Computed values

[r2SCAN meta-GGA] orthorhombic KLiCrO4 in Pna2_1: hole mass (along a) = 4.7 m_e
[r2SCAN meta-GGA] Zn4MnSe5 in Cm: hole mass (at 4° from [10−1]) = 0.54 m_e, hole mass (at 21° from the normal to the ab plane) = 0.97 m_e, hole mass (along b) = 2.3 m_e